orthorhombic Bi1 Ge1 La2 (Cmcm, orthorhombic); r²SCAN+rVV10; ħω_p (intraband, unscreened): 2.25 eV; lowest bare plasma energy over all polarisations: 1.79 eV; lowest plasmon excitation energy: 12.93 eV; absorptance averaged over the solar spectrum in the opaque limit: 57 %; visible transmittance T_vis at a film thickness of 10 nm: 33 %; width of the energy range where the principal components of Re ε differ in sign: 0.00 eV
monoclinic C17H15BrOS (P2_1, monoclinic); r²SCAN+rVV10; abs(C_Q) for S: 46.6 MHz; highest nuclear quadrupole resonance frequency of sulfur: 24.7 MHz; V_zz at the Br nucleus: 72.7 ×10²¹ V/m²; electric field gradient asymmetry η at the bromine nucleus: 0.09; abs(C_Q) for Br: 542 MHz; highest nuclear quadrupole resonance frequency of bromine: 272 MHz
monoclinic Ca5 Ir2 Zn5 (C2/m, monoclinic); r2SCAN; average partial charge on calcium by Bader partitioning: 1.35 e; average partial charge on iridium by Bader partitioning: -1.74 e; average partial charge on zinc by Bader partitioning: -0.65 e
rhombohedral K3 Sc3 Se8 Sn1 (R-3m, rhombohedral); r²SCAN+rVV10; formation energy per atom: -1.6 eV atom⁻¹
Cs2PaF7 (C2/c); r2SCAN; V_zz at the Cs nucleus: -4.37 ×10²¹ V/m²; electric field gradient asymmetry η at the cesium nucleus: 0.96; abs(C_Q) for Cs: 0.363 MHz; highest nuclear quadrupole resonance frequency of cesium: 0.070 MHz; V_zz at the Pa nucleus: 50.0 ×10²¹ V/m²; electric field gradient asymmetry η at the protactinium nucleus: 0.44
CuZrF6 (P-1); r2SCAN; elastic modulus c45: -3.7 GPa; elastic modulus c46: 0.4 GPa; elastic modulus c56: 11.0 GPa
RbTl2CaCl5 (Immm); r²SCAN+rVV10; barycentre of the filled part of the Cl 3p band referenced to the valence band edge E_v: -1.61 eV
rhombohedral Ag4 Al2 La1 Mg1 (R-3m, rhombohedral); r2SCAN; D(E_F): 0.49 per eV per atom
orthorhombic La1 N2 Ti1 (Pmmn, orthorhombic); r2SCAN; shear modulus μ: 86.3 GPa; tensile modulus: 221 GPa; Poisson's ratio ν: 0.28; mass per unit volume: 6.37 g/cm³; hydrostatic bulk modulus: 167 GPa; universal elastic anisotropy index: 0.71
monoclinic C7H5N4Tl (C2/c, monoclinic); r²SCAN+rVV10; elastic modulus c44: 3.0 GPa; elastic modulus c55: 4.7 GPa; elastic modulus c66: 6.0 GPa; elastic modulus c15: 0.4 GPa; elastic modulus c25: 1.9 GPa; elastic modulus c35: 0.8 GPa
La6P3SeS2 (C2/m); r²SCAN+rVV10; V_zz at the Se nucleus: -1.34 ×10²¹ V/m²; electric field gradient asymmetry η at the selenium nucleus: 0.41; V_zz at the S nucleus: -0.50 ×10²¹ V/m²; electric field gradient asymmetry η at the sulfur nucleus: 0.20; abs(C_Q) for S: 0.841 MHz; highest nuclear quadrupole resonance frequency of sulfur: 0.423 MHz
orthorhombic Ba2 Ge1 Te5 (Pnma, orthorhombic); r²SCAN+rVV10; abs(C_Q) for Ge: 28.9 MHz; highest nuclear quadrupole resonance frequency of germanium: 4.76 MHz